Calculated properties

[r2SCAN+rVV10] a single Pt adatom on Si(111), with one CH3 on each top Si atom, including any reaction with the surface (remark: this method missed its lab check; includes a reaction with the surface): binding energy against the free atom (positive if bound) = 4.12 eV
[HSE06 on r2SCAN geometries] amorphous InGaZnO4 with a low mass density of 5.53 g cm⁻³, O atom (bonded to 1 In, 1 Ga and 1 Zn; 2.65 Å from the defect) at interstitial H (charge -1; as a hydroxyl; nearest metals In at 2.5 Å, In at 2.7 Å, Ga at 2.9 Å, In at 3.0 Å and Ga at 3.0 Å) (remark: such values missed their lab check; a learned potential made the glass; it may ionize in a larger cell; metals trap two of the electrons, and in HSE06 such forms are almost never as stable as charge +1): quadrupole coupling C_Q of ¹⁷O = 5.34 MHz
[transition-state theory on r2SCAN+rVV10 with rev-vdW-DF2's prefactor] a single Ti adatom on bare tetragonal W2N(001), of the β-Mo2N type (remark: this method missed its lab check on barriers; the adatom is metastable, as it's lower once it enters or rearranges the surface; the slab's magnetism may be an artefact; the surface is metastable, as it has a lower form): rate per path of hopping in the easiest direction (25 °C) = 9e-05 s⁻¹, rate per path of hopping in the easiest direction (100 °C) = 0.18 s⁻¹, rate per path of hopping in the easiest direction (250 °C) = 1000 s⁻¹, rate per path of hopping in the easiest direction (400 °C) = 130000 s⁻¹
[r2SCAN+rVV10 with PBEsol's Born charges and ε∞] RP-type layered perovskite Ca2SnO4, stress-free, space group Pbca, the ideal Ruddlesden-Popper cell's axes a ≤ b, single domain at 0 K and fixed strain: static permittivity along a = 13.1, static permittivity along b = 13.1, static permittivity along c = 10.9
[r²SCAN] isolated In atom dissolved in sp²-bonded a-BN, charge: +1, configurational average over supercells (remark: the glass is a bond-switching model): Bader charge of In (at the start of migration) = 0.78 e, net spin moment (at the start of migration) = 0 μB, distance from In to its nearest atom (at the start of migration) = 2.53 Å, strain energy of the glass (at the start of migration) = -1.71 eV
[ωB97M-V/SMD//B3LYP-D4] second intermediate in the aqueous cleavage of the Si-Si bond of Si(OH)3-SiH3 (a cluster model of silicon) by F⁻, 2 further explicit waters, etchant at 1 mol/L, associative path; at this point: with the bond broken and a new group on the center: intrinsic atomic orbital charge on the central Si = 1.99 e, intrinsic atomic orbital charge on the leaving Si = -0.26 e, Si-F Wiberg bond order (new bond) = 0.61
[HSE] low quartz (silicon dioxide), germanium–nitrogen defect pair (Ge_Si–N_O), charge +1, spin 1, about C1 symmetry, nucleus: N with 1 Si at 1.81 Å and 1 Ge at 1.90 Å, part of the defect and with the most spin: net p spin on the atom (in its PAW sphere) = 1.175 electrons
[scalar-relativistic PBE0] an isolated pair of neutral K and Ba atoms, lowest electronic state found, head-on collision, by centre-of-mass energy (remark: not checked against measurements): distance of closest approach (at 1 eV) = 2.843 Å, distance of closest approach (at 3 eV) = 2.357 Å, distance of closest approach (at 10 eV) = 1.922 Å, distance of closest approach (at 30 eV) = 1.551 Å, distance of closest approach (at 100 eV) = 1.180 Å, distance of closest approach (at 300 eV) = 0.877 Å
[LAK] ScNi (space group Pm-3m) (remark: not checked against measurements): ballistic conductance per area (across the (001) plane) = 0.920 ×10¹⁵ S/m², ballistic conductance per area (across the (110) plane) = 1.05 ×10¹⁵ S/m², ballistic conductance per area (across the (111) plane) = 1.12 ×10¹⁵ S/m², ballistic conductance per area (mean over all planes) = 1.05 ×10¹⁵ S/m²
[LC-ωPBE-D3(BJ)/SMD//B3LYP-D4] Si–O bond cleavage in Si(OH)2F-OSiH3 (a cluster model of SiO2) by NH3 in aqueous solution, associative pathway, 3 additional explicit waters, etchant concentration 1 mol/L (remark: this method missed its lab check; the change with temperature is unreliable): log10 of the Eyring rate per bond in s⁻¹ (80 °C, 1 mol/L of etchant) = -2.3
[B2GP-PLYP-D3(BJ)//ωB97X-D3(BJ)] dissociative electron attachment to gas-phase TiClI yielding I⁻ and TiCl (remark: not checked against measurements): thermochemical threshold energy at 0 K = 0.79 eV
[PBE0-D3(BJ)//ωB97X-D3(BJ)] gas-phase electron-impact dissociative ionization e + TiOF2 → TiOF⁺ + F + 2e (remark: not checked against measurements): thermochemical threshold energy at 0 K = 14.08 eV